{"compound": "IrCu (11-20) surface", "space_group": "P-6m2, no. 187", "system": "5.3 Å film", "method": "DFT (PBEsol)", "workfunction [eV]": 5.16}
{"compound": "Li4Sr", "space_group": "P6_3/mmc, no. 194", "method": "DFT (PBE)", "DOS within ~0.4 eV of EF [states/eV per atom]": 0.638}
{"compound": "GeSi4C", "space_group": "P3m1, no. 156", "method": "DFT (PBE)", "DOS within ~0.4 eV of EF [states/eV per atom]": 0.114}
{"compound": "zinc-blende InAs", "space_group": "F-43m", "method": "DFT (PBE)", "bulk modulus B [GPa]": 49, "measured": "bulk modulus 57.9 GPa (zincblende)"}
{"compound": "scandium aluminate (ScAlO3)", "space_group": "R-3, no. 148", "method": "WC", "remark": "doubtful: it includes the strain energy of another functional's geometry", "formation energy [eV/atom]": -3.31}
{"compound": "Na3BS3", "space_group": "C2/c", "method": "LDA+SOC", "hole effective mass mh* harmonically averaged over directions [m_e]": 1.780}
{"compound": "CoPdGe2 (001) surface", "space_group": "P2_1, no. 4", "system": "14.6 Å film", "method": "DFT (PBEsol)", "DOS within ~0.2 eV of EF [states/eV per atom]": 0.563}
{"compound": "ordered Mg0.5Zn0.5O", "space_group": "Pm, no. 6", "method": "SCAN", "calculated band gap Eg [eV]": 2.12, "measured": "Mg0.5Zn0.5O (alloy): band gap 4.5 eV (film)"}
{"compound": "rock-salt TiN", "space_group": "Fm-3m", "system": "O substituting for N, 12.5% O", "method": "DFT-LDA", "DOS within ~0.4 eV of EF [states/eV per atom]": 0.370}
{"compound": "PtNiGe2 (100) surface", "space_group": "Pmn2_1, no. 31", "system": "5.4 Å film", "method": "DFT (PBE)", "surface energy σ [J m-2]": 1.24}
{"compound": "PtAl (110) surface", "space_group": "P4/mmm, no. 123", "system": "9.1 Å film", "method": "SevenNet-l3i5 (machine-learned potential)", "surface energy σ [J m-2]": 1.01}
{"compound": "yttrium monobromide (YBr)", "space_group": "P-3m1, no. 164", "system": "2D slab, 1 layer", "method": "r2SCAN+D3(BJ)", "calculated band gap Eg [eV]": 0.00}
{"compound": "ordered W0.5Mo0.5O3", "space_group": "Pm, no. 6", "system": "2D slab, 1 layer", "method": "DFT-LDA", "remark": "doubtful: it includes the strain energy of another functional's geometry", "formation energy [eV/atom]": -2.26}
{"compound": "Mg2ZnO3", "space_group": "P-6m2, no. 187", "system": "substitutional Cu on the Zn site, 1 in 6", "method": "DFT (PBE)", "net spin magnetic moment per cell [μ_B]": 1, "max. atomic spin moment ms [μ_B]": 0.563}
{"compound": "rhombohedral aluminum carbide (11-20) surface", "space_group": "R-3m, no. 166", "system": "6.6 Å film", "method": "B3LYP", "calculated band gap Eg [eV]": 2.68, "measured": "bulk Al4C3 (R-3m): band gap 2.0 eV (approximate value)"}
{"compound": "magnesium oxide (MgO)", "system": "(001) surface, 12.6 Å film", "method": "DFT (r2SCAN)", "VBM depth below vacuum [eV]": 5.45, "measured": "MgO (Fm-3m): ionisation energy 6.7 eV (MIES)"}
{"compound": "SnSb2Te4", "space_group": "R-3m, no. 166", "system": "2D slab, 2 layers", "method": "DFT-LDA", "electron affinity (EA) [eV]": 4.71}
{"compound": "InAlSbAs", "space_group": "P3m1, no. 156", "method": "r2SCAN+D3(BJ)", "C44 [GPa]": 23.67, "Hill-averaged Poisson ratio": 0.282, "longitudinal sound velocity vl (polycrystalline) [km/s]": 4.468, "polycrystalline transverse sound velocity [km/s]": 2.463, "Debye temperature ΘD from the average sound velocity [K]": 267.6}
{"compound": "NbReS3Te", "space_group": "P3m1, no. 156", "system": "substitutional P on the Te site, 1 in 4", "method": "PBE+D3(BJ)", "substitution energy [eV]": -1.01}
{"compound": "MgMnGe", "system": "film with its surfaces parallel to the (001) planes, about 13 Å thick, with Al for the outermost Mg", "method": "DFT (PBEsol)", "workfunction [eV]": 4.68}
{"compound": "Fe3Si", "space_group": "Fm-3m", "system": "(110) surface, 7.8 Å film", "method": "DFT (PBEsol)", "avg. NN distance rNN [Å]": 2.394, "vertical distance between the film's topmost and bottommost nuclei [Å]": 6.011, "shortest interatomic contact [Å]": 2.383}
{"compound": "Sn3S3TeSe2", "system": "2D slab", "method": "DFT (PBE)", "remark": "doubtful", "VBM depth below vacuum [eV]": 6.09}
{"compound": "rock-salt ZnO", "space_group": "Fm-3m", "system": "Cu substituting for Zn, 1 in 16", "method": "DFT (r2SCAN)", "lattice constant a [Å]": 4.278, "average bond length at the dopant site (6 nearest neighbors) [Å]": 2.136, "relative change in mean atomic volume [%]": 0.100}
{"compound": "SnGeO4", "system": "(001) film, about 8 Å thick ({101} on the underlying tetragonal axes)", "method": "LAK", "VBM depth below vacuum [eV]": 7.67}
{"compound": "KTl2Bi3S6", "space_group": "C2/m", "method": "DFT (r2SCAN)", "CBM effective mass [m_e]": 0.23}
{"compound": "InGaPAs (010) surface", "space_group": "Cm, no. 8", "system": "4.1 Å film", "method": "PBE+D3", "calculated band gap Eg [eV]": 1.94}
{"compound": "HfTa2Si6", "space_group": "C222, no. 21", "method": "PET-OMat-S (machine-learned potential)", "formation energy [eV/atom]": -0.45}
{"compound": "Li2CaSi", "space_group": "P4/mmm, no. 123", "method": "PW91", "calculated band gap Eg [eV]": 0.00}
{"compound": "ZnSiS3 (010) surface", "space_group": "Cc, no. 9", "system": "5.6 Å film", "method": "DFT (PBEsol)", "electron affinity (EA) [eV]": 4.69}
{"compound": "Cs3RbAs4O8", "space_group": "Pm", "method": "DFT (r2SCAN)", "average distance between Rb and its 8 nearest neighbours [Å]": 3.171, "average distance between Cs and its 8 nearest neighbours [Å]": 3.188}
{"compound": "GaAl2Sb3 (11-20) surface", "space_group": "P3m1, no. 156", "system": "8.8 Å film", "method": "DFT (PBEsol)", "remark": "doubtful: it includes the strain energy of another functional's geometry", "surface energy σ [J m-2]": 0.61}
{"compound": "Mg3ZnO4", "space_group": "P4/mmm", "system": "(110) surface, 6.4 Å film", "method": "DFT (PBE)", "electron affinity (EA) [eV]": 2.60}